DFT results

At the scalar-relativistic Hartree-Fock level, the isolated neutral Al–Ni diatomic system (ΔE = E_pair − ΣE_atom, lowest electronic state identified) (remark: not checked against measurements) shows an interaction energy (1.8 Å apart) of 3.244 eV and an interaction energy (2 Å apart) of 1.942 eV.
According to r²SCAN-D4//ωB97X-D3(BJ), the pre-reaction complex of the gas-phase reaction Si(CH3)3(OCH3) + SiH3OH → Si(CH3)3(OSiH3) + CH3OH (singlet; second reactant: a molecular model of a lone silanol, in its smallest model; surface modeled: silica) (remark: not checked against measurements) has an enthalpy at 298 K relative to the separated reactants of -30.5 kJ/mol.
At the CCSD(T)//ωB97X-D3(BJ) level, the gas-phase DEA reaction PtI3 + e⁻ → PtI2 + I⁻ (remark: not checked against measurements) shows a thermochemical threshold energy at 0 K of -1.65 eV.
According to DLPNO-CCSD(T)/CBS//B3LYP-D4 plus ωB97M-V/SMD solvation, the aqueous cleavage of the Si-C bond of Si(OH)3-C2H5 (a cluster model of a low-k film, as made or after a plasma) by water (3 further explicit waters, in pure water, dissociative path) (remark: this method missed its lab check; the change with temperature is unreliable) has a log10 of the Eyring rate per bond in s⁻¹ (80 °C, in pure water) of -20.8 and a log10 of the Eyring rate per bond in s⁻¹ (160 °C, in pure water) of -16.2.
According to ωB97M-V//ωB97X-D3(BJ), the gas-phase dissociation GeBr3⁺ → GeBr2 + Br⁺ (remark: not checked against measurements) has a dissociation energy at 0 K of 4.96 eV.
According to RPBE//r²SCAN+rVV10, the reaction H* + H* → H2(g) (recombinative desorption) at two neighbouring atoms of a step's edge (Ge-H and Ge-H) on H-terminated Si(001)-(2×1) stepped surface whose SB step edges are not rebonded (periodic surface cell, 4.73 nm²) (remark: not checked against measurements; a state with two lone dangling bonds may have a lower, spin-polarized form; its electronic state is in doubt) has a reaction energy (to the separated products) of 1.41 eV.
According to B2GP-PLYP-D3(BJ)//ωB97X-D3(BJ), the gas-phase bond fission of SbF2 yielding SbF + F (remark: not checked against measurements) has a bond dissociation energy at 0 K of 4.47 eV.
At the r²SCAN+rVV10 level, one Pd adatom on free-standing monolayer 1H-MoS2 with one Mo replaced by Nb (transition state for permeation through the layer) shows a distance from the sheet's mid-plane of 0.32 Å, a Bader charge of Pd of 0.03 e, a Hirshfeld moment of Pd of 0.24 μB, a net spin moment of 1 μB, a shortest Pd-S distance of 2.28 Å and a shortest Pd-Mo distance of 2.39 Å.